Calculated properties

According to DFT (r2SCAN), Ge8PdPt3 (space group Pm-3m) has a DOS within ~0.4 eV of EF of 0.442 states/eV per atom. At the r2SCAN+D3(BJ)-ATM level, C8H10P2 (space group P21/c) (4 GPa) shows a volume of 8.7 Å3/atom. At the PET-OMAD-S (machine-learned potential) level, Pt3V2 (space group I4/mmm) shows a bulk elastic modulus of 255 GPa. According to DFT-PBEsol, Ca2Co3NiSi4 (space group C222) (same cell size and shape as Yb2Co3NiSi4) has a mean nearest-neighbor separation of 2.375 angstrom and a Ca-site bond length averaged over the 16 nearest neighbours of 3.028 angstrom. At the MACE-MPA-0 (machine-learned potential) level, AgInSeTe (space group P1) (P1 chemical order, 58% hetero-pairs) shows a bulk elastic modulus of 38 GPa. At the WC level, AuH6Rb2Tl (space group Fm-3m) shows a Debye temperature from elastic constants of 239.4 K. At the HSE06@PBE level, ordered Ge0.5Si0.5O2 (space group P-421m) (-1.6% isotropic strain within the (100) plane) shows a computed band gap Eg of 5.32 eV. At the optB88-vdW level, carbon dioxide (CO2) (space group P42/mnm) shows an E_form of -1.43 eV atom⁻¹.